SnGe3TeSe3 (space group Pm), +0.8% (001) biaxial strain / DFT-LDA (remark: doubtful) / CBM effective mass 0.22 m_e
InGa6AlN8 (space group Cm), uniaxial strain ε = +1.5% along [100] / LAK / CBM effective mass 0.20 m_e